Formula; System; Theory; Remark; ⁶⁹Ga isotropic hyperfine coupling constant [MHz]; Smallest-magnitude principal component of the ⁶⁹Ga HFC tensor [MHz]; Principal ⁶⁹Ga HFCC (middle in magnitude) [MHz]; ⁶⁹Ga HFC tensor principal value of greatest magnitude [MHz]
amorphous GaZnO_x (Ga/Zn = 5/1); "Ga atom (neighbours O at 1.82, 1.85, 1.92, 1.98 and 2.20 Å; nearest metal Ga at 2.73 Å; 3.27 Å from the defect) at an O vacancy holding one H (charge 0; as H on metal; the missing O was bonded to 2 Ga and 2 Zn; nearest metals Zn at 1.8 Å, Ga at 1.9 Å, Zn at 2.2 Å, Ga at 2.3 Å and Ga at 3.2 Å)"; r²SCAN; "not checked against measurements; a learned potential made the glass; this method's Ga and In couplings were 30 to 70% too small in two measured radicals; the isotropic part lacks core polarization; this form is never the stable one in HSE06"; -40.9; -39.8; -40.5; -42.5
amorphous InGaZnO4; "Ga atom (neighbours O at 1.82, 1.84, 1.85 and 1.92 Å; nearest metal In at 3.03 Å; 2.58 Å from the defect) at interstitial H (charge 0; as H on metal; nearest metals Zn at 1.8 Å, Ga at 2.5 Å, Ga at 2.6 Å, Ga at 2.8 Å and Zn at 2.9 Å)"; r²SCAN; "a learned potential made the glass; the structure isn't a minimum in HSE06; this method's Ga and In couplings were 30 to 70% too small in two measured radicals; the isotropic part lacks core polarization; this form is never the stable one in HSE06"; -34.7; -33.7; -34.2; -36.1
amorphous GaZnO_x (Ga/Zn = 1/1); "Ga atom (neighbours O at 1.82, 1.83 and 1.92 Å; nearest metal Ga at 3.11 Å; 1.88 Å from the defect) with the most spin in its sphere at an O vacancy (charge +1; the missing O was bonded to 2 Ga and 1 Zn; nearest metals Ga at 1.9 Å, Ga at 1.9 Å, Ga at 3.5 Å, Ga at 3.6 Å and Zn at 3.6 Å)"; r²SCAN; "not checked against measurements; a learned potential made the glass; the structure isn't a minimum in HSE06; this method's Ga and In couplings were 30 to 70% too small in two measured radicals; the isotropic part lacks core polarization; this form is never the stable one in HSE06"; 1542; 1479; 1480; 1666
amorphous Ga2O3; "Ga atom (neighbours O at 1.91, 1.98, 2.01, 2.03 and 2.29 Å; nearest metal Ga at 2.81 Å; 1.71 Å from the defect) with the most spin in its sphere at an O vacancy (charge +1; the missing O was bonded to 3 Ga; nearest metals Ga at 1.7 Å, Ga at 2.0 Å, Ga at 2.8 Å, Ga at 3.1 Å and Ga at 3.4 Å)"; LAK on r2SCAN geometries; "not checked against measurements; a learned potential made the glass; it may ionize in a larger cell; the isotropic part lacks core polarization; this form is never the stable one in HSE06"; 1672; 1634; 1636; 1747
amorphous mixed oxide of indium, gallium and zinc in the atomic proportions 1:3:2; "Ga atom (neighbours O at 1.83, 1.84, 1.85 and 1.89 Å; nearest metal Ga at 3.12 Å; 6.7 Å from the defect) at an O vacancy holding one H (charge 0; as H on metal; the missing O was bonded to 1 In, 1 Ga and 2 Zn; nearest metals Ga at 1.6 Å, Zn at 1.9 Å, In at 2.6 Å, Zn at 2.6 Å and Zn at 3.6 Å)"; r²SCAN; "not checked against measurements; a learned potential made the glass; it may ionize in a larger cell; this method's Ga and In couplings were 30 to 70% too small in two measured radicals; the isotropic part lacks core polarization; this form is never the stable one in HSE06"; 59.2; 57.8; 58.0; 61.8
amorphous mixed oxide of indium, gallium and zinc in the atomic proportions 1:1:2; "Ga atom (neighbours O at 1.78, 1.80 and 1.81 Å; nearest metal In at 2.99 Å; 1.8 Å from the defect) at an O vacancy (charge +1; the missing O was bonded to 1 In and 2 Ga; nearest metals Ga at 1.8 Å, Ga at 1.8 Å, In at 2.3 Å, Zn at 3.1 Å and Ga at 3.4 Å)"; r²SCAN; "not checked against measurements; a learned potential made the glass; this method's Ga and In couplings were 30 to 70% too small in two measured radicals; the isotropic part lacks core polarization; this form is never the stable one in HSE06"; 422; 379; 382; 504
amorphous In-Ga oxide (In:Ga = 1:5); "Ga atom (neighbours O at 1.93, 1.94, 1.97, 1.97 and 1.98 Å; nearest metal Ga at 2.84 Å; 2.22 Å from the defect) at interstitial H (charge 0; as unbonded H; nearest metals Ga at 2.2 Å, Ga at 2.9 Å, Ga at 3.0 Å, Ga at 3.1 Å and Ga at 3.1 Å)"; LAK on r2SCAN geometries; "a learned potential made the glass; the isotropic part lacks core polarization; this form is never the stable one in HSE06"; -117; -100; -125; -126
amorphous Ga-Zn oxide (Ga:Zn = 2:1); "Ga atom (neighbours O at 1.91, 1.91, 1.95, 2.00 and 2.08 Å; nearest metal Zn at 2.89 Å; 4.31 Å from the defect) at an O vacancy (charge +1; the missing O was bonded to 2 Ga and 1 Zn; nearest metals Ga at 1.7 Å, Ga at 1.8 Å, Zn at 2.2 Å, Zn at 3.0 Å and Ga at 3.0 Å)"; LAK on r2SCAN geometries; "not checked against measurements; a learned potential made the glass; the isotropic part lacks core polarization; this form is never the stable one in HSE06"; 94.0; 90.0; 90.0; 101
amorphous InGaO_x (In/Ga = 1/2); "Ga atom (neighbours O at 1.80, 1.82, 1.91 and 2.06 Å; H at 1.94 Å; nearest metal Ga at 2.85 Å; 1.85 Å from the defect) at an O vacancy holding two H (charge +1; as H2; the missing O was bonded to 4 Ga; nearest metals Ga at 1.9 Å, Ga at 2.2 Å, Ga at 2.3 Å, Ga at 2.3 Å and Ga at 3.3 Å)"; LAK on r2SCAN geometries; "not checked against measurements; a learned potential made the glass; the isotropic part lacks core polarization; this form is never the stable one in HSE06"; 149; 131; 131; 186
amorphous Ga-Zn oxide (Ga:Zn = 1:5); "Ga atom (neighbours O at 1.81, 1.83, 1.88 and 1.92 Å; nearest metal Zn at 3.16 Å; 4.95 Å from the defect) at an O vacancy (charge +1; the missing O was bonded to 1 Ga and 3 Zn; nearest metals Zn at 1.4 Å, Zn at 2.1 Å, Zn at 2.2 Å, Ga at 2.3 Å and Zn at 3.4 Å)"; r²SCAN; "not checked against measurements; a learned potential made the glass; this method's Ga and In couplings were 30 to 70% too small in two measured radicals; the isotropic part lacks core polarization; this form is never the stable one in HSE06"; 45.6; 43.1; 43.2; 50.4
amorphous mixed oxide of indium, gallium and zinc in the atomic proportions 1:4:1; "Ga atom (neighbours O at 1.85, 1.87, 1.88 and 1.95 Å; nearest metal Ga at 2.93 Å; 5.34 Å from the defect) at an O vacancy (charge +1; the missing O was bonded to 3 Ga; nearest metals Ga at 1.8 Å, Ga at 2.4 Å, Ga at 2.8 Å, Ga at 2.9 Å and Ga at 3.1 Å)"; HSE06 on r2SCAN geometries; "not checked against measurements; a learned potential made the glass; this method's Ga and In couplings were 30 to 70% too small in two measured radicals; the isotropic part lacks core polarization; this form is never the stable one in HSE06"; 47.0; 45.4; 45.6; 50.0